Calculated properties

- interstitial H in the Ir(100) subsurface, areal hydrogen concentration 1.7 nm⁻², lowest-energy configuration with the atom in the first 2.15 Å below the surface: rev-vdW-DF2 (remark: the real surface reconstructs, unlike this one) vibrational frequency of H in the fixed host (lowest of three modes) 505 cm⁻¹, vibrational frequency of H in the fixed host (middle of three modes) 510 cm⁻¹, vibrational frequency of H in the fixed host (highest of three modes) 936 cm⁻¹
- a-Ga2O3, Ga atom (bonded to 5 O at 1.90 to 2.01 Å), pristine, quenched model 3: r2SCAN (remark: such values missed their lab check; a learned potential made the glass; the sign means little, as η is near 1) quadrupole coupling C_Q of ⁷¹Ga -15.7 MHz, field-gradient asymmetry η 0.97
- monoclinic hafnium dioxide, Bi replacing Hf, charge +1, atom: Hf with 7 O at 2.04 to 2.28 Å, 3.5 Å from the defect: r²SCAN ΔSCF (remark: such values missed their lab check, which had only other elements; the frozen core may make Hf's shifts 10 to 20% too large) core-level Hf 4f binding-energy shift (relative to the perfect crystal) 0.23 eV, initial-state part of the Hf 4f shift (relative to the perfect crystal) 0.25 eV, final-state (screening) part of the Hf 4f shift (relative to the perfect crystal) -0.02 eV
- splitting of chemisorbed SiBr3Cl into adsorbed SiBr3 and a chlorine adatom on Si-terminated NbSi2(10-12): rev-vdW-DF2 (remark: this method missed its lab check; the path may rise further; only an estimate, as no saddle converged) activation barrier from the adsorbed reactant 0.36 eV, energy of the transition state relative to the gas-phase reactant -0.14 eV
- pristine (010) facet of Pnma NiSi (smallest lattice constant b), Mg atom (in C5H5Mg; bonded to 5 C, and to 2 Ni of the surface) of reacted MgCp2 (split into C5H5Mg (on Ni) and C5H5 (on Ni and Si)), surface coverage 0.89 nm⁻²: r²SCAN on r²SCAN+rVV10 geometries (remark: the thin slab distorts; the surface is metastable, as it has a lower form; other products may be lower) Bader charge of Mg (ground state) 1.57 e, Bader charge of Mg (with the core hole, counting its charge) 1.39 e, adsorbate's gain of Bader electrons with the core hole (which overstates the charge transfer) 1.10
- bare Cu(111), C atom (bonded to H, C and N; 4.3 Å above the adsorbate-free surface's top heavy atom) of intact adsorbed imidazole, coverage 1.14 per nm²: PBEsol ΔSCF on r²SCAN+rVV10 geometries (remark: not checked against measurements; the hole is probably overscreened in this small cell; a charge-transfer final state, so the main line may lie higher) core-level C 1s binding-energy shift (relative to C bonded to H, C and N in gaseous imidazole, 1.37 and 1.37 Å from its heavy neighbours, after adding the adsorbate-free surface's work function) -0.21 eV
- a-InGaZnO4, In atom (neighbours O at 2.08, 2.18, 2.23, 2.28 and 2.33 Å; nearest metal Zn at 3.03 Å; 2.13 Å from the defect) with the most spin in its sphere at an O vacancy (charge +1; the missing O was bonded to 2 In and 2 Zn; nearest metals Zn at 1.9 Å, In at 2.1 Å, In at 2.4 Å, Ga at 3.0 Å and Zn at 3.4 Å): HSE06 on r²SCAN geometries (remark: a learned potential made the glass; it may ionize in a larger cell; this form is never the stable one in HSE06) net s spin on the atom (in its PAW sphere) 0.075 electrons, net p spin on the atom (in its PAW sphere) 0.057 electrons, net d spin on the atom (in its PAW sphere) 0.012 electrons
- isolated neutral Ti–Ni atom pair, lowest-energy state found, with respect to the isolated atoms: scalar-relativistic ωB97M-V (remark: not checked against measurements) interaction energy (0.5 Å apart) 1086.5 eV, interaction energy (0.6 Å apart) 551.5 eV, interaction energy (0.7 Å apart) 299.2 eV, interaction energy (0.8 Å apart) 172.6 eV, interaction energy (0.9 Å apart) 102.9 eV, interaction energy (1 Å apart) 61.31 eV
- gas-phase reaction Hf(NMe2)3(NEtMe) → Hf(NHMe)(NMe2)3 + C2H4: ωB97M-V//PBE0-D3(BJ) (remark: not checked against measurements) activation enthalpy at 298 K (one step) 277.8 kJ/mol, Gibbs energy of activation at 298 K and 1 bar (one step) 278 kJ/mol, Gibbs energy of activation at 500 K and 1 bar (one step) 278 kJ/mol, Gibbs energy of activation at 700 K and 1 bar (one step) 279 kJ/mol
- TiO2 (anatase, 8 f.u. cell, 2 Si in place of Ti), SQS, no configurational averaging, zero stress, space group: C2/m: r²SCAN+rVV10 (remark: not checked against measurements) shortest lattice constant 3.697 Å, middle lattice constant 3.697 Å, longest lattice constant 9.302 Å, volume per formula unit 31.78 Å³, largest displacement from an ideal site 0.23 Å
- beta-trisilicon tetranitride, Mn replacing Si, charge 0, spin 3/2, about Cs symmetry, nucleus: Si with 4 N at 1.72 to 1.73 Å, 3.03 Å from the atom with the most spin: DD-PBE0 on HSE06 geometries (remark: the isotropic part lacks core polarization) isotropic ²⁹Si hyperfine coupling a -3.21 MHz, axial ²⁹Si hyperfine coupling b (A∥ = a + 2b) -0.71 MHz
- atomic N adsorbed on bare CoSi2(111), ending in a Si-Co-Si trilayer, coverage of 0.91 nm⁻²: vdW-DF2 (remark: not checked against measurements; a bond of the surface opens) adsorption energy (negative if bound) -4.94 eV, adsorption energy (against half a free N2 molecule) 0.18 eV
- polar orthorhombic (Pca21) HfO2 with Mn on 9.38% of the cation sites and compensating vacancies on 4.69% of the O sites, stress-free, one quasi-random Hf29Mn3O61 cell: r²SCAN+rVV10 (remark: not checked against measurements; the polar phase is strongly distorted) calculated band gap (counting any defect levels) 2.22 eV
- monoclinic HfO2(010) between TiN(001) electrodes, added O atom (bonded to 5 Ti at 2.12 to 2.22 Å; in the electrode's outer plane) at O on N's site (in the electrode's outer plane) in a stack: r2SCAN (remark: one small model of the interface; the stack has a lower, rebuilt form) Bader charge of O (ground state) -1.40 e
- a-In–Ga–Zn–O with cation ratio In:Ga:Zn = 2:1:1, In atom (with a share of the trapped electrons; neighbours O at 2.04, 2.15, 2.28 and 2.29 Å; nearest metal In at 2.78 Å; 2.05 Å from the defect) at an O vacancy holding one H (charge -1; as H on metal; the missing O was bonded to 3 In and 1 Zn; nearest metals In at 2.0 Å, In at 2.1 Å, Zn at 2.3 Å, In at 2.5 Å and Zn at 3.3 Å): HSE06 on r²SCAN geometries (remark: such values missed their lab check, which had only other elements; a learned potential made the glass; it may ionize in a larger cell; metals trap two of the electrons, and in HSE06 such forms are almost never as stable as charge +1; includes a lasting rearrangement of the glass; the sign means little, as η is near 1) quadrupole coupling C_Q of ¹¹⁵In -314 MHz, field-gradient asymmetry η 0.98
- ferroelectric LN (R3c), Cr interstitial, under the most favourable growth conditions for the dopant, Δμ_Cr = -0.8 eV relative to the elemental phase: r²SCAN with HSE06 band edges (remark: a lower state may be missing; not checked against measurements) formation energy with Fermi level at valence band top (charge +2) -6.33 eV
- cubic gallium(III) phosphide, Cu replacing Ga, charge state -2, free-carrier scattering neglected, defect concentration 1 × 10²⁰ cm⁻³: HSE06 (partly with r²SCAN force constants) + T-matrix and Boltzmann transport (remark: the same calculation in r2SCAN missed its lab check on dopants that give free carriers; the defect's scattering is probably a little low; the change in the bonds probably reaches beyond the atoms calculated) lattice thermal conductivity at 300 K (free paths limited by boundaries to 20 nm) 7.36 W/(m K), lattice thermal conductivity at 300 K (free paths limited by boundaries to 100 nm) 18.7 W/(m K), lattice thermal conductivity at 300 K (free paths limited by boundaries to 1000 nm) 46.0 W/(m K)
- atomic O adsorbed on amorphous SiO2 with 4.1 F per nm², coverage 0.69 per nm²: r²SCAN+rVV10 (remark: distant slab atoms move, so it may depend on the cell's size; one small patch, and a learned potential made the glass; the surface is metastable, as it has a lower form; a bond of the surface opens) net Bader charge on the adsorbate -0.83 e, vacuum level shift on adsorption 0.04 eV, magnitude of the adsorbate's Hirshfeld spin moment 0.00 μB
- gas-phase reaction MgCl(NiPr2) → MgCl + NiPr2: CCSD(T)//PBE0-D3(BJ) (remark: not checked against measurements) bond dissociation enthalpy at 298 K 306.1 kJ/mol
- clean W(110) surface, reaction Mo(cht)(CO)3 → Mo(cht)(CO)3* (between the inhibitors; Mo(cht)(CO)3 = tricarbonyl(cycloheptatriene)molybdenum) at a full inhibitor layer of bis(dimethylamino)dimethylsilane (bound by SiMe2(NMe2)2 → SiC4H12N* + C2H6N*; 1.3 per nm²), 1.48 nm² supercell, gas pressure 10 Pa: transition-state theory on r²SCAN+rVV10 (remark: not checked against measurements; from a constrained structure, not a true saddle; the inhibitors move aside, over an unknown barrier; the top may be a constrained point on the way into the layer; with estimated vibrations) log10 of the prefactor of the reaction from the adsorbed state in s⁻¹ (250 °C) 9.3, log10 of the rate constant of the reaction from the adsorbed state in s⁻¹ (250 °C) -2.0
- CH3Br/Mo(110): optB88-vdW//rev-vdW-DF2 (remark: the same calculation in rev-vdW-DF2 missed its lab check) adsorption energy (negative if bound) -0.93 eV, formation energy (against CH4(g), HBr(g) and H2(g)) -0.20 eV
- CuAl2 (I4/mcm), C trapped at a vacancy of Al: r²SCAN+rVV10 on rescaled r²SCAN geometries (remark: not checked against measurements) log10 of the vacancies per host atom needed to trap half of the C (100 °C) -4.0, log10 of the vacancies per host atom needed to trap half of the C (400 °C) -2.6, log10 of the vacancies per host atom needed to trap half of the C (800 °C) -1.9
- gaseous C2H3, name: vinyl radical: r²SCAN-D4//ωB97X-D3(BJ) (remark: this method's mean absolute error is over its lab check's limit) adiabatic electron affinity 0.46 eV
- bare monoclinic ZrO2(-111), ordered monolayer of the carboxylic acid C9H18O2 (R-COOH → RCOO* + H*, R = octyl, H* on a surface anion), 4.51 molecules per nm², 2 per cell: r²SCAN+rVV10 on rev-vdW-DF2 geometries (remark: not checked against measurements) reaction energy per molecule (from the uncoated surface and the gas, negative if favourable) -2.70 eV
- Nb-for-W substitution in a suspended 2H Janus WSSe monolayer: r²SCAN+rVV10 (remark: such values missed their lab check) transition level above valence band (0/-1) 0.50 eV, transition level below conduction band (0/-1) 1.35 eV, transition level relative to the vacuum level (0/-1) -5.17 eV
- gaseous SiH2FI⁺, doublet, cation of: fluoroiodosilane: ωB97X-D3(BJ) Hirshfeld spin population on the F atom 0.00, Hirshfeld spin population on the I atom 0.95
- clean Si(001)-(2×1) surface, reaction Si3H8(g) → SiH(SiH3)2* + H* (dissociative adsorption) at the two atoms of one dimer (bare Si and bare Si), cell cross-section 2.36 nm² parallel to the surface: RPBE//r²SCAN+rVV10 (remark: r2SCAN+rVV10 missed its lab check on barriers) activation barrier (from the adsorbed state) 0.07 eV, transition-state energy (relative to the separated reactants) 0.25 eV, reverse barrier 1.87 eV, overall barrier (largest rise from any state to a later one) 0.25 eV
- a-In–Ga–Zn–O with cation ratio In:Ga:Zn = 4:1:1, O atom (bonded to 2 In, 1 Ga and 1 Zn at 1.87 to 2.25 Å), pristine, quenched model 1: r²SCAN with semicore states (remark: such values missed their lab check; a learned potential made the glass) quadrupole coupling C_Q of ¹⁷O -1.59 MHz
- dissociative splitting of P2(ads) to 2 P(ads) over Al-terminated Al3Ti (110): optB88-vdW//rev-vdW-DF2 (remark: not checked against measurements) reaction energy (each species adsorbed separately) 0.04 eV
- 4H-SiC (P63mc), Be on C's site, 4H polytype, quasi-cubic (k) C site, charge -2, no free-carrier scattering, 1e20 defects/cm³, averaged over directions: HSE06 (partly with r²SCAN force constants) + T-matrix and Boltzmann transport (remark: the same calculation in r2SCAN missed its lab check on dopants that give free carriers; the change in the bonds probably reaches beyond the atoms calculated) lattice thermal conductivity at 300 K (with only the defect's mass change) 469 W/(m K)
- the gas-phase reaction TaCl4(OSiH3) → TaCl3(OSiH3) + Cl: r²SCAN-D4//PBE0-D3(BJ) bond dissociation enthalpy at 298 K 385.5 kJ/mol
- gas-phase reaction Ge(OEt)4 → GeH(OEt)3 + MeCHO: transition-state theory on r²SCAN-D4//PBE0-D3(BJ) (remark: not checked against measurements) log10 of the high-pressure rate constant in s⁻¹ (200 °C) -12.8, log10 of the high-pressure rate constant in s⁻¹ (300 °C) -8.2, log10 of the high-pressure rate constant in s⁻¹ (400 °C) -5.0